| formula | symmetry | system | theory | result |
|---|---|---|---|---|
| Rb3Pt2O4 | Cmcm | - | r2SCAN | distance to the next valence band of its spin 0.00 eV |
| Mg5Au4Bi | P4/mmm | - | r2SCAN | reflectance (450 nm) 81 %; reflectance (550 nm) 85 %; reflectance (633 nm) 85 %; reflectance (650 nm) 84 % |
| LiSbF4 | P2_13 | 121Sb Mössbauer spectrum | r2SCAN | isomer shift against InSb (Sb) -6.73 mm/s; quadrupole coupling (Sb) 15.84 mm/s; field gradient Vzz (Sb) -36.1 ×10²¹ V/m²; field gradient's asymmetry (Sb) 0.00 |
| Sc4Zr5 | I4/mmm | - | r2SCAN | formation energy 0.06 eV per atom |